Computed values

Q: What does SevenNet-0+D3(BJ) (machine-learned potential) give for Ti2N2IBr (Pmm2, orthorhombic)?
A: The E_form is -1.5 eV per atom.

Task: estimate the PBE+D3 result for the lanthanum silver copper silicide La2AgCuSi2 (P-6m2, hexagonal) (-0.8% [0001] uniaxial strain).
Answer: density of states within about 0.2 eV of the Fermi energy 0.619 states/eV per atom, energy relative to the unstrained structure 0.207 meV atom⁻¹ and σ_uniaxial (tensile > 0) -0.579 GPa

Q: What does MACE-MPA-0+D3(BJ) (machine-learned potential) give for the indium aluminum nitride In3AlN4 (P3m1, trigonal)?
A: The V/N is 14 Å³ per atom.

Task: estimate the DFT (PBEsol) result for ScP2 (P6/mmm).
Answer: product of resistivity and electron mean free path in the ab plane 6.342 10⁻¹⁶ Ω m² and ρ0λ along c 13.30 10⁻¹⁶ Ω m²

Task: estimate the r2SCAN meta-GGA result for CdSnSiGeO7 (P1, triclinic) (+1.2% [010] uniaxial strain).
Answer: V/N 13 Å³ per atom

Q: What does DFT-LDA give for L10 AuCu (remark: doubtful)?
A: The mean Fermi velocity ⟨vF⟩ is 10.79 10⁵ m/s.

Task: estimate the HSE06@PBE result for Hf2SeSF4 (P4/mmm, tetragonal) ([001], [110] shear strain component = +5.4%).
Answer: calculated Eg (direct) 2.273 eV

Q: What does DFT (PBE) give for Ge2SSe (R-3m, rhombohedral)?
A: The E_form is -0.2 eV per atom.

Task: estimate the DFT (PBEsol) result for In3GaAsSb3 (Pmm2, orthorhombic).
Answer: compression modulus 47 GPa

Q: What does DFT (PBEsol) give for cubic BaCl2 (Fm-3m)?
A: The compression modulus is 34 GPa.
Experiment gives BaCl2 (Pnma) a bulk modulus of 47.2 GPa.

Q: What does PBE+D3 give for In4GaP3As2 (R3m, rhombohedral)?
A: The wavenumber of the lowest-lying optical phonon at the Brillouin zone centre (negative if imaginary) is 32.39 cm⁻¹.

Task: estimate the DFT (PBEsol) result for BaZrO3 (barium zirconate) (I4/mcm, tetragonal).
Answer: wavenumber of the lowest-lying optical phonon at the Brillouin zone centre (negative if imaginary) 19.53 cm⁻¹